Calculated properties

DFT-PBEsol gives In substituting for Sn in ZnSnBi2 (space group I-42d) (1 in 8) a density of states within about 0.4 eV of the Fermi level of 0.185 states/eV per atom.
DFT-HSE06 gives cesium replacing barium (CsBa) in Li2BaCaP2 (space group P-3m1) (1 in 4) (remark: doubtful: it includes the strain energy of another functional's geometry) a substitution energy of 3.0 eV.
mTASK predicts that CaRu2Ga3 (space group Cmcm) has a calculated band gap of 0.0 eV.
r2SCAN+rVV10 gives platinum replacing palladium (PtPd) in PdAu4Al (space group Amm2) (1 in 6) a density of states within about 0.4 eV of the Fermi level of 0.315 states/eV per atom.
DFT-r2SCAN gives Sc2ZrNiCu2Al3 (space group Amm2) a volume of 16 Å³/atom.
BEEF-vdW predicts that a neutral Co vacancy in Rh4Co (space group I4/m) (30-atom cell) has a density of states within about 0.4 eV of the Fermi level of 1.417 states/eV per atom, a spin polarisation near the Fermi level of -3.81 %, a net spin moment of the cell of 10.88 μB and a largest spin moment on one atom of 1.683 μB.
DFT-HSE06 predicts that Be substituting for Cu (5-fold site) in alpha-Cu3V2O8 (space group P-1) (1 in 6) (remark: doubtful: it includes the strain energy of another functional's geometry) has a substitution energy of -3.0 eV.
r2SCAN+SOC predicts that ZrPtPdIn (space group F-43m) has a calculated band gap of 0.0 eV.